Simulation summary

Calculations on F on O's site next to N on O's site in monoclinic HfO2 [P21/c] (charge -1, spin 1/2, on the O site with 4 Hf at a mean 2.20 Å and the O site with 3 Hf at a mean 2.08 Å, about C1 symmetry, nucleus: Hf with 6 O at 2.07 to 2.28 Å and 1 F at 2.17 Å, with the most spin) with r2SCAN on HSE06 geometries (remark: hardly checked against measurements for such a metal; the orbital term is left out, and may be large; the isotropic part lacks core polarization) yield an isotropic ¹⁷⁷Hf hyperfine coupling a of -14.5 MHz and an axial ¹⁷⁷Hf hyperfine coupling b (A∥ = a + 2b) of 5.74 MHz.